Computed values

rutile-phase TiO₂ with 1 substitutional Te on the Ti sublattice per 8-formula-unit supercell (stress-free, space group Cm, the ideal rutile cell's axes a ≤ b) was studied in DFT-PBEsol (remark: not checked against measurements; functionals disagree on whether it's polar; undoped rutile TiO2 comes out much too soft; includes local shifts around the defects), where its avg. Ti polar shift ∥ a equals 0.000 Å, its mean Ti polar displacement along the b axis equals 0.000 Å and its site-averaged Ti polar displacement δ_c equals 0.007 Å.
a superlattice of alternating rutile TiO₂ and SiO₂ layers in the (100) orientation (2 and 2 cation planes in turn, stress-free, space group Pmn21, the ideal rutile cell's axes) was studied in DFT (LDA) (remark: not checked against measurements; undoped rutile TiO2 comes out much too soft), where its avg. Ti polar shift ∥ a equals 0.000 Å, its mean Ti polar displacement along the b axis equals 0.034 Å, its site-averaged Ti polar displacement δ_c equals 0.000 Å and its ionic polarisation (point-charge model, formal valences) equals 5.5 μC/cm².
rutile-phase TiO₂ containing 2 Ga in place of Ti and 1 vacant O site per 8 formula units (lowest arrangement found, (110) film clamped to the lattice of RuO2, space group P1, the ideal rutile cell's axes a ≤ b) was studied in DFT (LDA) (remark: not checked against measurements; for one orientation of the dopants; undoped rutile TiO2 comes out much too soft; includes local shifts around the defects), where its avg. Ti polar shift ∥ a equals 0.101 Å, its mean Ti polar displacement along the b axis equals 0.064 Å and its site-averaged Ti polar displacement δ_c equals 0.080 Å.
Ruddlesden-Popper Sr2TiO4 with 2 La for Sr and 2 Na for Sr in 4 formula units (lowest arrangement found, stress-free, space group Cmm2, the ideal Ruddlesden-Popper cell's axes a ≤ b) was studied in DFT (LDA) (remark: not checked against measurements; includes local shifts around the defects), where its avg. Ti polar shift ∥ a equals 0.000 Å, its mean Ti polar displacement along the b axis equals 0.000 Å, its site-averaged Ti polar displacement δ_c equals 0.093 Å and its ionic polarisation (point-charge model, formal valences) equals 7.4 μC/cm².
Within DFT (LDA), CdTiO₃ crystallized in a perovskite lattice (stress-free, space group Pna21, pseudocubic axes a ≤ b ≤ c) (remark: not checked against measurements) is found to have an avg. Ti polar shift ∥ a of 0.000 Å, a mean Ti polar displacement along the b axis of 0.000 Å and a site-averaged Ti polar displacement δ_c of 0.067 Å.
Within DFT (LDA), perovskite BaTiO3 ((111) film at +2% biaxial strain, space group Cm, pseudocubic axes a ≤ b ≤ c) (remark: not checked against measurements) is found to have an avg. Ti polar shift ∥ a of 0.114 Å, a mean Ti polar displacement along the b axis of 0.109 Å and a site-averaged Ti polar displacement δ_c of 0.109 Å.
Within DFT-PBEsol, anatase TiO₂ co-doped with 2 Sc and 1 W on Ti sites per 8 formula units (lowest arrangement found, stress-free, space group P1, the ideal anatase cell's axes a ≤ b) (remark: not checked against measurements; functionals disagree on whether it's polar; includes local shifts around the defects) is found to have an avg. Ti polar shift ∥ a of 0.010 Å, a mean Ti polar displacement along the b axis of 0.026 Å and a site-averaged Ti polar displacement δ_c of 0.018 Å.
Within DFT (LDA), a SrTiO₃/LaAlO₃ superlattice (perovskite structure, (111) orientation) (3 and 1 cation planes in turn, stress-free, space group P1, pseudocubic axes a ≤ b ≤ c) (remark: not checked against measurements; omits the quantum motion that keeps real SrTiO3 non-polar) is found to have an avg. Ti polar shift ∥ a of 0.022 Å, a mean Ti polar displacement along the b axis of 0.015 Å and a site-averaged Ti polar displacement δ_c of 0.017 Å.
(Mg, H) co-doped rutile TiO₂ (1 Ti-site Mg and 2 interstitial H in 8 f.u.) (lowest arrangement found, stress-free, space group Cm, the ideal rutile cell's axes a ≤ b) was studied in r2SCAN+rVV10 (remark: not checked against measurements; undoped rutile TiO2 comes out much too soft; includes local shifts around the defects), where its avg. Ti polar shift ∥ a equals 0.080 Å, its mean Ti polar displacement along the b axis equals 0.041 Å, its site-averaged Ti polar displacement δ_c equals 0.000 Å and its ionic polarisation (point-charge model, formal valences) equals 13.0 μC/cm².
rutile-phase TiO₂ containing 1 Y in place of Ti and 1 F in place of O per 16 formula units (lowest arrangement found, stress-free, space group Cm, the ideal rutile cell's axes a ≤ b) was studied in r2SCAN+rVV10 (remark: not checked against measurements; the rutile cell can't hold a distortion that may lower it; functionals disagree on how polar it is; undoped rutile TiO2 comes out much too soft; includes local shifts around the defects), where its avg. Ti polar shift ∥ a equals 0.020 Å, its mean Ti polar displacement along the b axis equals 0.020 Å and its site-averaged Ti polar displacement δ_c equals 0.005 Å.
a SrTiO₃-based perovskite alloy with 4 La on the Sr sublattice and 4 Ga on the Ti sublattice per 8 formula units (one quasi-random cell, stress-free, space group P1, pseudocubic axes a ≤ b ≤ c) was studied in DFT-PBEsol (remark: not checked against measurements; omits the quantum motion that keeps real SrTiO3 non-polar; includes local shifts around the defects), where its avg. Ti polar shift ∥ a equals 0.011 Å, its mean Ti polar displacement along the b axis equals 0.009 Å and its site-averaged Ti polar displacement δ_c equals 0.018 Å.
Ba-doped SrTiO₃ perovskite (1 Ba replacing Sr per 4 f.u.) ((001) film at 0% biaxial strain, space group Pm, pseudocubic axes a ≤ b) was studied in DFT (LDA) (remark: not checked against measurements; for one orientation of the dopants; its symmetry isn't settled; omits the quantum motion that keeps real SrTiO3 non-polar; includes local shifts around the defects), where its avg. Ti polar shift ∥ a equals 0.037 Å, its mean Ti polar displacement along the b axis equals 0.037 Å and its site-averaged Ti polar displacement δ_c equals 0.029 Å.
Within DFT (LDA), anatase TiO₂ co-doped with 1 N and 1 F on O sites per 16 formula units (lowest arrangement found, stress-free, space group Pmm2, the ideal anatase cell's axes a ≤ b) (remark: not checked against measurements; includes local shifts around the defects) is found to have an avg. Ti polar shift ∥ a of 0.000 Å, a mean Ti polar displacement along the b axis of 0.000 Å, a site-averaged Ti polar displacement δ_c of 0.009 Å and an ionic polarisation (point-charge model, formal valences) of 1.8 μC/cm².
Within r2SCAN+rVV10, rutile-phase TiO₂ with 6 substitutional Ge on the Ti sublattice per 8-formula-unit supercell (one quasi-random cell, stress-free, space group Imm2, the ideal rutile cell's axes a ≤ b) (remark: not checked against measurements; undoped rutile TiO2 comes out much too soft; includes local shifts around the defects) is found to have an avg. Ti polar shift ∥ a of 0.000 Å, a mean Ti polar displacement along the b axis of 0.000 Å, a site-averaged Ti polar displacement δ_c of 0.002 Å and an ionic polarisation (point-charge model, formal valences) of 0.6 μC/cm².
Within DFT-PBEsol, Ca-doped SrTiO₃ perovskite (4 Ca replacing Sr per 8 f.u.) (one quasi-random cell, (110) film at 0% biaxial strain, space group Pm, pseudocubic axes a ≤ b) (remark: not checked against measurements; the perovskite cell's tilts and polarity may come from its cation order; for one orientation of the dopants; omits the quantum motion that keeps real SrTiO3 non-polar; includes local shifts around the defects) is found to have an avg. Ti polar shift ∥ a of 0.003 Å, a mean Ti polar displacement along the b axis of 0.156 Å and a site-averaged Ti polar displacement δ_c of 0.000 Å.
Within r2SCAN+rVV10, rutile-phase TiO₂ with 2 substitutional Hf on the Ti sublattice per 8-formula-unit supercell (one quasi-random cell, stress-free, space group P1, the ideal rutile cell's axes a ≤ b) (remark: not checked against measurements; undoped rutile TiO2 comes out much too soft; includes local shifts around the defects) is found to have an avg. Ti polar shift ∥ a of 0.025 Å, a mean Ti polar displacement along the b axis of 0.069 Å and a site-averaged Ti polar displacement δ_c of 0.009 Å.
anatase TiO2 with 2 Sc for Ti and 1 Mo for Ti in 8 formula units (lowest arrangement found, stress-free, space group Cm, the ideal anatase cell's axes a ≤ b) was studied in DFT (LDA) (remark: not checked against measurements; includes local shifts around the defects), where its avg. Ti polar shift ∥ a equals 0.000 Å, its mean Ti polar displacement along the b axis equals 0.021 Å, its site-averaged Ti polar displacement δ_c equals 0.017 Å and its ionic polarisation (point-charge model, formal valences) equals 2.5 μC/cm².
Within DFT-PBEsol, a SrTiO₃-based perovskite alloy with 1 Y on the Sr sublattice and 1 Al on the Ti sublattice per 8 formula units (one quasi-random cell, stress-free, space group P1, pseudocubic axes a ≤ b ≤ c) (remark: not checked against measurements; omits the quantum motion that keeps real SrTiO3 non-polar; includes local shifts around the defects) is found to have an avg. Ti polar shift ∥ a of 0.021 Å, a mean Ti polar displacement along the b axis of 0.037 Å and a site-averaged Ti polar displacement δ_c of 0.055 Å.
TiO₂ in the rutile structure with Ti partially replaced by La and Ta (1 and 1, respectively, in 16 formula units) (lowest arrangement found, stress-free, space group P1, the ideal rutile cell's axes a ≤ b) was studied in DFT-PBEsol (remark: not checked against measurements; the rutile cell is partly reconstructed; the rutile cell can't hold a distortion that may lower it; undoped rutile TiO2 comes out much too soft; includes local shifts around the defects), where its avg. Ti polar shift ∥ a equals 0.097 Å, its mean Ti polar displacement along the b axis equals 0.067 Å and its site-averaged Ti polar displacement δ_c equals 0.028 Å.
an anatase TiO₂ supercell of 12 formula units with 1 Ti replaced by Mg and 1 O vacancy (lowest arrangement found, stress-free, space group P1, the ideal anatase cell's axes a ≤ b) was studied in DFT-PBEsol (remark: not checked against measurements; an anion lies between two sites, so this means little; includes local shifts around the defects), where its avg. Ti polar shift ∥ a equals 0.005 Å, its mean Ti polar displacement along the b axis equals 0.071 Å, its site-averaged Ti polar displacement δ_c equals 0.051 Å and its ionic polarisation (point-charge model, formal valences) equals 13.9 μC/cm².
Within r2SCAN+rVV10, (Bi, Li) co-doped SrTiO₃ perovskite (1 Bi and 1 Li on Sr sites per 4 f.u.) (lowest arrangement found, stress-free, space group Pm, pseudocubic axes a ≤ b ≤ c) (remark: not checked against measurements; omits the quantum motion that keeps real SrTiO3 non-polar; includes local shifts around the defects) is found to have an avg. Ti polar shift ∥ a of 0.061 Å, a mean Ti polar displacement along the b axis of 0.000 Å and a site-averaged Ti polar displacement δ_c of 0.225 Å.
Within DFT (LDA), anatase TiO2 with 1 Ga for Ti and 1 interstitial Li in 16 formula units (lowest arrangement found, stress-free, space group C2, the ideal anatase cell's axes a ≤ b) (remark: not checked against measurements; includes local shifts around the defects) is found to have an avg. Ti polar shift ∥ a of 0.003 Å, a mean Ti polar displacement along the b axis of 0.003 Å, a site-averaged Ti polar displacement δ_c of 0.000 Å and an ionic polarisation (point-charge model, formal valences) of 0.3 μC/cm².
Within DFT-PBEsol, vanadium- and nitrogen-doped TiO₂ anatase (1 V in place of titanium and 1 N in place of oxygen in 8 formula units) (lowest arrangement found, stress-free, space group Cm, the ideal anatase cell's axes a ≤ b) (remark: not checked against measurements; includes local shifts around the defects) is found to have an avg. Ti polar shift ∥ a of 0.000 Å, a mean Ti polar displacement along the b axis of 0.001 Å, a site-averaged Ti polar displacement δ_c of 0.004 Å and an ionic polarisation (point-charge model, formal valences) of 8.7 μC/cm².
Within DFT (LDA), a SrTiO₃/BaTiO₃ superlattice (perovskite structure, (001) orientation) (1 and 1 cation planes in turn, stress-free, space group Cm, pseudocubic axes a ≤ b) (remark: not checked against measurements; omits the quantum motion that keeps real SrTiO3 non-polar) is found to have an avg. Ti polar shift ∥ a of 0.054 Å, a mean Ti polar displacement along the b axis of 0.054 Å and a site-averaged Ti polar displacement δ_c of 0.042 Å.
Within r2SCAN+rVV10, rutile-phase TiO₂ containing 1 Be in place of Ti and 2 F in place of O per 16 formula units (lowest arrangement found, stress-free, space group P1, the ideal rutile cell's axes a ≤ b) (remark: not checked against measurements; the rutile cell is partly reconstructed; the rutile cell can't hold a distortion that may lower it; undoped rutile TiO2 comes out much too soft; includes local shifts around the defects) is found to have an avg. Ti polar shift ∥ a of 0.032 Å, a mean Ti polar displacement along the b axis of 0.006 Å, a site-averaged Ti polar displacement δ_c of 0.009 Å and an ionic polarisation (point-charge model, formal valences) of 11.4 μC/cm².
rutile TiO2 with 2 Al for Ti and 1 O vacancy in 8 formula units (lowest arrangement found, (110) film at +2% biaxial strain, space group Cm, the ideal rutile cell's axes a ≤ b) was studied in DFT (LDA) (remark: not checked against measurements; undoped rutile TiO2 comes out much too soft; includes local shifts around the defects), where its avg. Ti polar shift ∥ a equals 0.017 Å, its mean Ti polar displacement along the b axis equals 0.017 Å and its site-averaged Ti polar displacement δ_c equals 0.093 Å.
a SrTiO₃-based perovskite alloy with 1 La on the Sr sublattice and 1 Al on the Ti sublattice per 4 formula units (lowest arrangement found, (001) film clamped to the lattice of SrRuO3, space group P1, pseudocubic axes a ≤ b) was studied in DFT (LDA) (remark: not checked against measurements; for one orientation of the dopants; omits the quantum motion that keeps real SrTiO3 non-polar; includes local shifts around the defects), where its avg. Ti polar shift ∥ a equals 0.020 Å, its mean Ti polar displacement along the b axis equals 0.005 Å and its site-averaged Ti polar displacement δ_c equals 0.007 Å.
Within DFT (LDA), rutile TiO2 with 2 Al for Ti and 1 O vacancy in 8 formula units (lowest arrangement found, (101) film clamped to the lattice of RuO2, space group P1, the ideal rutile cell's axes) (remark: not checked against measurements; undoped rutile TiO2 comes out much too soft; includes local shifts around the defects) is found to have an avg. Ti polar shift ∥ a of 0.031 Å, a mean Ti polar displacement along the b axis of 0.028 Å, a site-averaged Ti polar displacement δ_c of 0.041 Å and an ionic polarisation (point-charge model, formal valences) of 10.8 μC/cm².
Within DFT (LDA), (In, H) co-doped rutile TiO₂ (1 Ti-site In and 1 interstitial H in 8 f.u.) (lowest arrangement found, stress-free, space group P1, the ideal rutile cell's axes a ≤ b) (remark: not checked against measurements; undoped rutile TiO2 comes out much too soft; includes local shifts around the defects) is found to have an avg. Ti polar shift ∥ a of 0.049 Å, a mean Ti polar displacement along the b axis of 0.012 Å, a site-averaged Ti polar displacement δ_c of 0.010 Å and an ionic polarisation (point-charge model, formal valences) of 8.7 μC/cm².
TiO₂ in the anatase structure with Ti-site substitution of 3 Si per 8 f.u. (one quasi-random cell, stress-free, space group P2, the ideal anatase cell's axes a ≤ b) was studied in r2SCAN+rVV10 (remark: not checked against measurements; includes local shifts around the defects), where its avg. Ti polar shift ∥ a equals 0.000 Å, its mean Ti polar displacement along the b axis equals 0.000 Å, its site-averaged Ti polar displacement δ_c equals 0.000 Å and its ionic polarisation (point-charge model, formal valences) equals 0.1 μC/cm².
rutile-phase TiO₂ with 1 substitutional Hf on the Ti sublattice per 8-formula-unit supercell ((101) film clamped to the lattice of SnO2, space group P1, the ideal rutile cell's axes) was studied in r2SCAN+rVV10 (remark: not checked against measurements; for one orientation of the dopants; undoped rutile TiO2 comes out much too soft; includes local shifts around the defects), where its avg. Ti polar shift ∥ a equals 0.031 Å, its mean Ti polar displacement along the b axis equals 0.028 Å and its site-averaged Ti polar displacement δ_c equals 0.013 Å.
Within r2SCAN+rVV10, RP Ba₃Ti₂O₇ ((001) film at +2% biaxial strain, space group Fmm2, the ideal Ruddlesden-Popper cell's axes a ≤ b) (remark: not checked against measurements) is found to have an avg. Ti polar shift ∥ a of 0.143 Å, a mean Ti polar displacement along the b axis of 0.143 Å, a site-averaged Ti polar displacement δ_c of 0.000 Å and an ionic polarisation (point-charge model, formal valences) of 21.1 μC/cm².